We ran r²SCAN+D4 on TeSe2 (P-3m1) (no spin) and found that its volume per atom is 27.7 Å^3/atom.
We ran r²SCAN on the (110) surface of SrMg16Al12 (I-43m) and found that its γ_surf is 0.75 J/m2.
When EuCu4P3 (P4/mmm) is calculated with r²SCAN+rVV10 (remark: the magnetic order is undecided), the net magnetization is 0.83 μB/atom.
When orthorhombic RbGe3As3 (No. 62) is calculated with r²SCAN, the E_form of the lowest-energy stoichiometric antisite pair is 0.31 eV.
We ran r²SCAN on a (112)-oriented tetragonal Pt4Ni3Ta surface (No. 139) and found that its γ_surf is 2.20 J/m2.
When tetragonal Ir5CoSc2B2 (No. 127) is calculated with r²SCAN, the D_calc is 14.24 g cm⁻³, the formation energy ΔEcp relative to the most competing phases is 17 meV atom⁻¹, the cohesive energy is 6.83 eV/atom and the D(EF) is 0.26 per eV per atom.
When triclinic MgBi4O8 (No. 2) is calculated with r²SCAN, the ΔHf is -1.35 eV/atom.
When tetragonal Pr2GeS (No. 123) is calculated with r²SCAN, the ΔHf is -1.70 eV/atom.
We ran BEEF-vdW, on RPBE's structures on a (131)-oriented monoclinic Nb6C5 surface and found that its adsorption energy ΔE_H calculated with the BEEF-vdW functional is -0.50 eV.
When the (20-21) surface of ZnTi3N2 (P63/mmc) is calculated with r²SCAN, the γ_surf is 1.85 J/m2.
We ran r²SCAN+U on orthorhombic CrBaF5 (No. 19) and found that its bulk elastic modulus is 49 GPa.
We ran the study of a defect (r²SCAN, against HSE06's band edges) on hydrogen at an interstitial site (H(i)) in monoclinic Al2Si2O7 (No. 15) and found that its defect formation energy for a midgap Fermi level, minimized over the allowed atomic chemical potentials is 1.36 eV.
We ran HSE on triclinic LiGe3SbTe5 (No. 1) and found that its calculated smallest direct band-gap energy Eg,dir is 0.87 eV, its calculated Eg (with SOC) is 0.56 eV, its D_calc is 5.80 g cm⁻³ and its formation energy ΔEcp relative to the most competing phases is 31 meV atom⁻¹.
When a (110)-oriented cubic Pt7Pd surface (No. 225) is calculated with r²SCAN, the γ_surf is 1.92 J/m2.
When a (310)-oriented monoclinic GaMn5 surface (No. 12) (slab: large) is calculated with RPBE (remark: relaxed again to a volume 11% smaller than its try's), the DFT (RPBE) adsorption energy for C* is 0.89 eV.
When Ag2In2SiSe6 (Cc) is calculated with r²SCAN+rVV10, the ΔHf is -0.52 eV/atom.
When a (001)-oriented tetragonal InNb5 surface (No. 123) is calculated with r²SCAN, the γ_surf is 1.67 J/m2.
We ran r²SCAN+rVV10 on orthorhombic Zn4Pd4La3 (No. 71) and found that its bulk elastic modulus is 90 GPa.
We ran r²SCAN on a (20-1)-oriented monoclinic Lu8Y7MoO32 surface (No. 8) and found that its γ_surf is 1.00 J/m2.
We ran r²SCAN+rVV10 on a (001)-oriented orthorhombic Y4SiC2 surface (No. 63) and found that its γ_surf is 1.27 J/m2.
We ran HSE on TlBiO3 (R3c) and found that its net magnetization is 0.00 μB/atom.
When a (110)-oriented chalcopyrite GaCuTe2 surface is calculated with DD-RSH-CAM, as a correction to r²SCAN+rVV10, the depth of the valence band maximum below the vacuum level from DD-RSH-CAM is 5.30 eV and the E_vac − E_CBM (DD-RSH-CAM) is 3.38 eV.
We ran r²SCAN on monoclinic InPd15B8 (No. 8) and found that its net magnetization is 0.00 μB/atom.
We ran r²SCAN+rVV10 on trigonal Sr2H3I (No. 164) and found that its ΔHf is -1.04 eV/atom.
When rhombohedral Ni8YLi3 (No. 160) is calculated with r²SCAN, the volume per atom is 12.7 Å^3/atom.
We ran r²SCAN on a (061)-oriented orthorhombic AgCu2Ca2 surface (No. 65) and found that its work function Φ is 3.05 eV.
When a neutral zinc-site vacancy (VZn) in orthorhombic ZnAu3La2 (No. 69) (Zn-rich regime) is calculated with r²SCAN, the energy of formation is 0.89 eV.
When monoclinic CrAl16Ga8In7O48 (No. 5) is calculated with r²SCAN, the D_calc is 4.73 g cm⁻³, the formation energy ΔEcp relative to the most competing phases is 116 meV atom⁻¹ and the cohesive energy is 5.50 eV/atom.
When tetragonal ScGeSe (No. 129) is calculated with r²SCAN, the volume per atom is 19.6 Å^3/atom.
When interstitial Rh in Sc3IrO6 (R-3) is calculated with r²SCAN, against HSE06's band edges, the position of the defect's donor level below E_CBM is 2.71 eV, the acceptor ionisation energy (EA − EV) is 1.47 eV and the ionization energy of the deepest defect level, measured from the nearer band edge is 1.58 eV.
When orthorhombic In3PS3 (No. 31) is calculated with r²SCAN, the clamped-ion permittivity ε∞ computed with the r2SCAN functional is 6.32.
When interstitial S in Y4HfN5 (I4/m) is calculated with r²SCAN (remark: with one N atom pushed out of its site), the volume occupied by a single inserted S atom is 31.2 Å³.